Calculated properties

Rh₂In₂Sn intermetallic [P3̄m1], (101̄0) surface plane, 3.8 Å thick layer; PBEsol+DMFT; long-time d-shell moment in the paramagnet (maximum over sites) 0.054 μB; maximum instantaneous local moment of a d shell 1.138 μB; effective mass enhancement 1.095
Na2FeBr4 [Cmmm], Cl substituting for Br (5-fold site), 25% Cl; TASK; total magnetic moment per cell 4 μB; largest on-site spin moment 3.695 μB
NbMoCo₈Al₂ intermetallic [P3m1], neutral vacancy on the cobalt sublattice (site 1 of 4), supercell size: 36 atoms; r2SCAN+rVV10; density of electronic states g(E) within roughly 0.4 eV on either side of the Fermi level 0.916 states/eV per atom; spin polarization ratio near the Fermi energy -38.72 %; total magnetic moment per cell 41.03 μB; largest on-site spin moment 1.838 μB
niobium gallium carbide [R3̄m]; r²SCAN; formation energy from the elements -0.55 eV/atom
DyAgPb intermetallic [P6₃mc], (101̄0) surface plane, 4.1 Å thick layer; PBEsol; work function 4.07 eV
Ba₂MoCrO₆ (barium molybdenum chromium oxide) [Fm3̄m], aluminum substitutional on molybdenum, on 1 of 4 sublattice sites; r²SCAN; lattice parameter a 7.962 Å; average bond length at the dopant site (6 nearest neighbors) 1.987 Å; ΔV/V (per-atom volumes) -1.090 %
LaIrAl intermetallic [P6̄2m]; vdW-DF-C09 (remark: doubtful: it includes the strain energy of another functional's geometry); formation energy from the elements -0.76 eV/atom
Y4Au3Zn [P4/mmm], neutral Zn vacancy, 32-atom cell; r²SCAN; density of electronic states g(E) within roughly 0.4 eV on either side of the Fermi level 0.624 states/eV per atom
Ca3Pt2Ga9 [C2/m], neutral Ca vacancy (12-fold site), 28-atom cell, from the pure elements; PET-MAD-S 1.6 (machine-learned potential); formation enthalpy 2.20 eV
SrY₃In₂ intermetallic [Pmc2₁]; optPBE-vdW; density of electronic states g(E) within roughly 0.4 eV on either side of the Fermi level 0.893 states/eV per atom
6R-calcium disilicide (112̄0) [R3̄m], 5.8 Å thick layer; MACE-MPA-0 (machine-learned potential); surface energy σ 0.80 J m-2
V₇Co₆ intermetallic, thin (101̄1)-oriented layer, ≈8 Å thick, Co → Rh substitution at the outermost Co sites; PBEsol (remark: doubtful: the cells may differ in a second way, such as a distortion that only some of them made, so their differences needn't come from the stated change); net magnetic moment μ 0.22 μ_B/atom
tantalum(IV) selenide, antimony substitutional on tantalum in a sheet, on 1 of 12 sublattice sites; r²SCAN; lattice parameter a 3.502 Å; thickness excluding van der Waals radii 3.445 Å; average bond length at the dopant site (6 nearest neighbors) 2.799 Å; relative change in area per atom 1.952 %
MgZrSb2 [P-3m1]; HSE06; density of electronic states g(E) within roughly 0.4 eV on either side of the Fermi level 0.254 states/eV per atom
Y₃Sc₂InN₆ (yttrium scandium indium nitride) [C2], calcium substitutional on yttrium (site 1 of 3), on 1 of 9 sublattice sites; PBEsol; substitutional energy 2.59 eV
InSb₃Se₆ [P2₁/m]; optB86b-vdW; computed minimum direct band gap 0.423 eV
Hf₅In₃ intermetallic [Cmmm], neutral vacancy on the hafnium sublattice (site 1 of 3), supercell size: 32 atoms; r2SCAN+SOC; density of electronic states g(E) within roughly 0.4 eV on either side of the Fermi level 0.754 states/eV per atom
Y4Al4O11 [Pm], neutral Al interstitial, 38-atom cell, from the pure elements; r²SCAN; formation enthalpy 7.78 eV
LaGa₃Al intermetallic [I4mm]; r²SCAN; density of electronic states g(E) within roughly 0.4 eV on either side of the Fermi level 0.362 states/eV per atom
Ga₃NPAs [Imm2]; HSE06; computed minimum direct band gap 0.580 eV
Ba3Au9Sn2 [C2/m]; r²SCAN; density of electronic states g(E) within roughly 0.4 eV on either side of the Fermi level 0.321 states/eV per atom
pyrite-type SiN₂, antimony substitutional on silicon, on 1 of 8 sublattice sites; r2SCAN+D4; computed widest band gap in the vicinity of the Fermi level 2.990 eV; computed highest occupied to lowest unoccupied eigenvalue gap 0.206 eV
In₃BiTe₄ (indium bismuth telluride) [I4/mmm], (100) surface plane, 6.2 Å thick layer; LDA; computed energy band gap 0.00 eV
AgIn₃ intermetallic [P6̄m2], (112̄0) surface plane, 9.7 Å thick layer; r2SCAN+D3(BJ) (remark: doubtful: the cells may differ in a second way, such as a distortion that only some of them made, so their differences needn't come from the stated change); work function 4.00 eV